compound & symmetry & system & method & remark & result \\
\hline
amorphous oxide of In and Zn in the atomic ratio 1:5 & - & O atom (of a hydroxyl; neighbours Zn at 1.95 Å (which has 4 O), Zn at 2.07 Å (4 O), Zn at 2.17 Å (4 O); H at 1.011 Å; 1.01 Å from the defect) at interstitial H (charge +1; as a hydroxyl; nearest metals Zn at 2.3 Å, Zn at 2.4 Å, Zn at 2.8 Å, Zn at 2.8 Å and Zn at 2.8 Å) & DFT (r2SCAN) & not checked against measurements; a learned potential made the glass; without the cell's charged background, about 0.2 eV higher per unit of positive charge; with the core hole its sign may differ & initial-state O 1s core-level shift (CLS) from the mean O binding energy in the defect-free film 0.81 eV; O 1s binding energy shift in the initial-state approximation, relative to the same atom without the defect 0.83 eV \\
amorphous Ga₂O₃ & - & O atom (bonded to 3 Ga at 1.87 to 1.95 Å), melt-quench model no. 7, without defects & DFT (r2SCAN) & such values missed their lab check; a learned potential made the glass & ¹⁷O QCC (C_Q) 5.43 MHz; ηQ 0.44 \\
Au diffusion within the Σ5 symmetric tilt grain boundary with (210) boundary plane and [001] tilt axis in fcc Rh & - & - & DFT (r2SCAN) & this method missed its lab check & sum of migration energy along [001] and any defect formation energy 2.58 eV; sum of migration energy along [1-20] and any defect formation energy 2.75 eV; minimum activation energy over directions, referenced to bulk diffusion -0.86 eV; minimum Qgb plus segregation energy, relative to lattice diffusion -1.64 eV \\
SiH₃CH₃(a) → SiH₂CH₃(a) + H(a) on Si-terminated t-MoSi₂(112) predosed to a coverage of 5.6 I atoms/nm² & - & in-plane cell area 1.24 nm² & r2SCAN+rVV10//rev-vdW-DF2 & the same calculation in rev-vdW-DF2 missed its lab check on clean surfaces' barriers; the layer rearranges into a higher form than its reference, and a lower one may exist; the surface itself rearranges; the barrier may be far too high, as the path may not begin at the reactant's lowest pose; the search may have missed a lower arrangement of the layer & reverse activation barrier from the separately adsorbed products 1.05 eV \\
HfZrO4 & Pc & Ga on Hf's site next to W on Hf's site, polar orthorhombic phase, Hf and Zr in alternate (001) planes, charge -2, spin 3/2, about C1 symmetry, nucleus: O with 1 Ga at 1.93 Å, 1 W at 2.10 Å and 1 Zr at 2.13 Å, 2.1 Å from the atom with the most spin & PBEsol on HSE06 geometries & - & ¹⁷O hyperfine coupling (Axx + Ayy + Azz)/3 0.18 MHz; ¹⁷O anisotropic HFCC A_aniso (A∥ = A_iso + 2A_aniso) 2.00 MHz; CQ(¹⁷O) 3.75 MHz; local spin population from Voronoi analysis 0.111 electrons \\
model 4 of SiO₂ on polar 4H-SiC surfaces & - & C atom (bonded to 1 C at 1.65 Å and 3 Si at 1.89 to 2.00 Å; 2.1 Å from the defect's centre; 1.3 Å into the 4H-SiC from the interface at the Si face (0001) of 4H-SiC) at a regular C-C bond with added 2 F (charge -2; 0.2 Å into the amorphous SiO2 from the interface at the Si face (0001) of 4H-SiC) in a stack & r2SCAN ΔSCF on HSE06 geometries & atoms' shifts narrowly missed their lab check; one small model of the interface; the passivant doesn't stay bonded at the defect & C 1s core-level shift (CLS) referenced to the average binding energy inside the 4H-SiC with the defect absent -0.44 eV \\
In on 1L 1T-SnS₂ (one adsorbed atom) & - & - & transition-state theory on PBEsol with r2SCAN+rVV10's prefactor & the same calculation in r2SCAN+rVV10 missed its lab check on barriers; only a scale, as the barrier is under 3 kT & adatom hop rate per path along the easy diffusion direction at 400 °C 9.2e+10 s⁻¹ \\
amorphous Ga-Zn oxide (Ga:Zn = 5:1) & - & O atom (bonded to 3 Ga and 1 Zn at 1.90 to 2.29 Å), defect-free, quenched sample 7 & DFT (r2SCAN) & such values missed their lab check; a learned potential made the glass & ¹⁷O QCC (C_Q) -3.63 MHz; ηQ 0.82 \\
antipolar orthorhombic (Pbca) HfO2 with Gd on 12.5% of the cation sites, Si on 6.25% of the cation sites and compensating vacancies on 3.12% of the O sites & - & stress-free, one quasi-random Hf26Gd4Si2O62 cell & r2SCAN+rVV10 & - & effective coordination number around O 3.1; average first-shell bond length of O 2.083 Å \\
a-InGaZnO (In:Ga:Zn = 1:3:2) & - & metal atom (of those within 4 Å) whose 1s level changes most at interstitial H (charge +1) & LAK on r2SCAN geometries & such values missed their lab check, which had only other elements; a learned potential made the glass; some sites include a lasting rearrangement of the glass & mean absolute nuclear quadrupole coupling constant C_Q of indium-115 across 5 sites where that atom is indium 218 MHz; ¹¹⁵In quadrupole coupling e²qQ/h (C_Q), smallest magnitude among 5 sites occupied by In 112 MHz; max abs(C_Q) for ¹¹⁵In over 5 sites where that atom is In 290 MHz; ¹¹⁵In NQCC (C_Q) magnitude scatter (1σ, N = 5 In sites) 77 MHz \\
the reaction Ir(C2H4)2(acac)* → Ir(C2H4)2* + acac* on Ir(111) precovered with 11.2 Al per nm² & - & 1.61 nm² cell, acac: acetylacetonate & rev-vdW-DF2 & this method missed its lab check on clean surfaces' barriers; the surface itself rearranges; the search may have missed a lower arrangement of the layer; DFT didn't follow the whole path; the clean surface's value is doubtful; it binds differently on the clean surface & transition-state energy relative to that on the clean surface, both referenced to the gas phase -1.28 eV \\
polar orthorhombic ZrO₂ (space group 29) with cation-site Ba at 6.25% and compensating O vacancies on 3.12% of the O sublattice & - & epitaxially strained to the (001) plane of the polar phase at 0% biaxial strain, in its own lowest-energy orientation, single Zr₃₀Ba₂O₆₂ SQS & DFT (LDA) & not checked against measurements & energy above the polar Pca2_1 film 0.0 meV per formula unit \\
bare Al(111) surface & - & reaction Et* + H* → C2H6 (ligand's removal by adsorbed hydrogen; following C2H6 → Et* + H*), A = 1.10 nm² per surface cell & rev-vdW-DF2//r2SCAN+rVV10 & not checked against measurements & activation energy 0.89 eV; Ea,rev (from adsorbed products) 1.71 eV \\
amorphous In-Zn oxide (In:Zn = 5:1) & - & O atom (bonded to 2 In and 1 Zn at 1.93 to 2.14 Å), defect-free, quenched sample 4 & HSE06 on r2SCAN geometries & such values missed their lab check; a learned potential made the glass & ¹⁷O QCC (C_Q) 1.93 MHz \\
amorphous oxide of In and Zn in the atomic ratio 1:1 & - & O atom (of a hydroxyl; neighbours Zn at 1.93 Å (which has 4 O), Zn at 1.94 Å (4 O); H at 0.980 Å; 0.98 Å from the defect) at interstitial H (charge -1; as a hydroxyl; nearest metals Zn at 2.5 Å, Zn at 2.6 Å, Zn at 2.7 Å, In at 2.9 Å and Zn at 3.2 Å) & DFT (r2SCAN) & such values missed their lab check; a learned potential made the glass; it may ionize in a larger cell; metals trap two of the electrons, and in HSE06 such forms are almost never as stable as charge +1; the sign means little, as η is near 1 & ¹⁷O QCC (C_Q) 6.20 MHz; ηQ 0.86 \\
HfH(NH)Cl(a) → HfHCl(a) + NH(a), HfN(100), Hf/N termination & - & - & harmonic transition-state theory on r2SCAN+rVV10//rev-vdW-DF2 & the same calculation in rev-vdW-DF2 missed its lab check on barriers & log10 of the rate constant of the forward reaction in s⁻¹ at 200 °C -12.7; log10 of the rate constant of the forward reaction in s⁻¹ at 300 °C -8.2; log10 of the rate constant of the forward reaction in s⁻¹ at 400 °C -5.0; log10 of the reverse rate coefficient in s⁻¹ per surface site at 300 °C, for unit coverages of the reacting species 7.4 \\
H₂O* dissociation to OH* and H* on the Ru(10-15) surface with 1.8 preadsorbed EtCp ligands per nm² & - & in-plane cell area 1.69 nm² & harmonic transition-state theory on optB88-vdW//rev-vdW-DF2 & the same calculation in rev-vdW-DF2 missed its lab check on clean surfaces' barriers; any barrier to entering the layer is left out & log10 of the reactive uptake coefficient at 300 °C, excluding site blocking by the layer -0.7 \\
amorphous In-Ga-Zn oxide (In:Ga:Zn = 5:1:3) & - & O atom (bonded to 3 In and 1 Zn; 2.76 Å from the defect) at an O vacancy with one H 2.5 Å away (charge -1; as H on metal; the missing O was bonded to 3 In and 1 Zn; the metals nearest to the vacant site are In at 1.6 Å, In at 1.8 Å, Zn at 2.7 Å, In at 2.7 Å and In at 3.3 Å) & DFT (r2SCAN) & such values missed their lab check; a learned potential made the glass; metals trap two of the electrons, and in HSE06 such forms are almost never as stable as charge +1 & ¹⁷O QCC (C_Q) 2.55 MHz; ηQ 0.70 \\
H₃PO₄-assisted hydrolysis of the Si–N bond in the silicon nitride cluster model Si(NH₂)F₂-N(SiH₃)₂ in aqueous solution & - & 3 additional explicit water molecules, 1 M etchant, associative mechanism & ωB97M-V/SMD//B3LYP-D4 & this method missed its lab check & ΔG of TS1 for Si-O bond formation at 25 °C with respect to the separate reactants 32.6 kJ mol⁻¹ \\
hydroxylated anatase TiO2(001), with 4.7 terminal OH per nm² & - & reaction O-H* + ZrCl4 → O-ZrCl3* + HCl (first ligand exchange), 1.28 nm² cell & r2SCAN+rVV10 & - & d(Zr-O) of the new bond, product 1.94 Å \\
antipolar orthorhombic (Pbca) ZrO2 with Ce on 12.5% of the cation sites & - & clamped to the polar phase's (001) plane at +2% biaxial strain, in its own lowest orientation, one quasi-random Zr28Ce4O64 cell & HSE06 on r2SCAN+rVV10 geometries & not checked against measurements & energy above the polar Pca2_1 film 1.4 meV per formula unit \\
pre-abstraction complex for Hf(CH₃O)₄ + CH₃ → Hf(CH₃O)₃(HCHO) + CH₄ (gas phase) & - & spin doublet & r2SCAN-D4//ωB97X-D3(BJ) & not checked against measurements & H_rel (298 K, separated reactants as zero) -9.6 kJ mol⁻¹ \\
product complex for the gas-phase ligand-exchange reaction RhF₆ + TiCl₄ → RhClF₅ + TiCl₃F & - & spin quartet & ωB97X-D3(BJ) & - & ΔS(298 K, 1 bar) relative to separated reactants -138.9 J/(mol K); F–Cl bond length (additional bond between the reactants) 4.09 Å; Mayer bond order of the additional F–Cl bond between the two reactants 0.15; F···Ti separation in the shorter of the additional bonds joining the reactants 2.07 Å; MBO(F–Ti) for the shorter additional inter-reactant bond 0.32; F···Ti separation in the longer of the additional bonds joining the reactants 2.13 Å \\
initially bare 4H-SiC(11-20) after adsorption of 7.5 S per nm² & - & reaction H2S(g) → S(surface) + H2(g), surface area of 1.07 nm² per cell & RPBE//r2SCAN+rVV10 & r2SCAN+rVV10 missed its lab check on metals & mean energy change of the reaction on going from zero to this coverage -0.98 eV \\
rutile GeO₂ & P4₂/mnm, no. 136 & Cu hopping between interstitial positions, path: the lowest for long-range travel along one line, charge +1 & DFT-PBEsol & a rival form or path lies close; not checked against measurements & migration volume ΔVm = ∂Em/∂P 1.2 Å^3; strain derivative of the migration barrier for biaxial strain in the (001) plane (tensile positive) -40 meV/%; minimum strain derivative of the migration barrier over orientations, uniaxial stress along [100] (tensile strain positive) -43 meV/%; largest (most positive) strain coefficient of the migration energy among orientations, under uniaxial tension along [100] 23 meV/% \\
a-InGaZnO (In:Ga:Zn = 3:2:1) & - & O atom (bonded to 3 In and 1 Ga; 2.66 Å from the defect) at an O vacancy with one H 2.3 Å away (charge -1; as H on metal; the missing O was bonded to 2 In and 2 Ga; the metals nearest to the vacant site are In at 1.8 Å, Ga at 2.2 Å, In at 2.4 Å, Ga at 2.4 Å and In at 2.8 Å) & DFT (r2SCAN) & not checked against measurements; a learned potential made the glass; metals trap two of the electrons, and in HSE06 such forms are almost never as stable as charge +1; without the cell's charged background, about 0.2 eV higher per unit of positive charge; with the core hole its sign may differ & initial-state O 1s core-level shift (CLS) from the mean O binding energy in the defect-free film 0.67 eV; O 1s binding energy shift in the initial-state approximation, relative to the same atom without the defect 0.00 eV \\
a-InGaZnO (In:Ga:Zn = 1:1:4) & - & Zn atom (bonded to 4 O and 1 H; to 4 O without the defect; 1.79 Å from the defect) at an O vacancy with one H 4.2 Å away (charge -1; as H on metal; the missing O was bonded to 1 In and 3 Zn; the metals nearest to the vacant site are Ga at 1.5 Å, In at 1.8 Å, Zn at 2.5 Å, Zn at 2.6 Å and Zn at 3.3 Å) & HSE06 on r2SCAN geometries & such values missed their lab check; a learned potential made the glass; metals trap two of the electrons, and in HSE06 such forms are almost never as stable as charge +1 & C_Q(⁶⁷Zn) 13.7 MHz \\
fivefold site of GaF₃(01-12) & - & ligand transfer F* + BBr3 → Br* + BFBr2, which hands Br to a top Ga atom (originally bonded to 5 F), surface area of 2.01 nm² per cell & ωB97M-V//r2SCAN+rVV10 & not checked against measurements & ΔE of the deepest bound state found vs. the separated reactants -2.42 eV; energy change from the most tightly bound state found to the separated products 1.34 eV \\
zinc-blende CdTe & F-43m & Mo on Cd's site, net spin 3 μB at charge +1 and 4 μB at charge 0 & DFT (r2SCAN) & from an extrapolated curve; such barriers missed their lab check, and real ones can be far lower & electron capture barrier Eb (classical, CCD, initial charge state q = +1) 0.01 eV; classical hole capture barrier at charge 0 from the configuration coordinate diagram 0.26 eV \\
hydroxylated α-cristobalite SiO₂(101) (single silanols, 4.9 OH/nm²) & - & Al atom (in AlCl; bonded to Cl, and to 3 O of the surface) of the adsorbed product of the step O-H* + O-AlCl2* → (O)2AlCl* + HCl (earlier: AlCl3 monomer binds at O-H and loses Cl as HCl), adsorbate coverage of 0.61 per nm² & HSE06 ΔSCF on r2SCAN+rVV10 geometries & its lab check passed, but had no case like this; its calibration, in a metal, may not carry over; the product may have lower forms & Al 2p3/2 BE (vs. E_vac of the adsorbate-free surface, one-point calibration to experiment) 80.84 eV \\
intermetallic Ni₂Al₃ & P-3m1, no. 164 & interstitial Br atom, minimum-energy position, for HBr decomposing to dissolved Br and free H₂ & r2SCAN+rVV10 on rescaled r2SCAN geometries & not checked against measurements; the lowest interstitial has a host atom off its site, which may take a high barrier to reach & solution energy without ZPE correction 3.70 eV; ZPE-corrected solution energy (ZPE from r2SCAN) 3.70 eV \\
(Mg, Zr)-codoped wurtzite AlN (12.5% and 12.5% of cation sites, respectively) with the dopants ordered into continuous columns parallel to c & - & free of stress, Al₃₆Mg₆Zr₆N₄₈ per cell, coherent 180° polarization switching through the hexagonal layered form & r2SCAN+rVV10 & - & transition-state volume per cation 21.20 Å^3; ratio of lattice constants c/a at the transition state 1.281; calculated Eg (at the transition state) 2.30 eV \\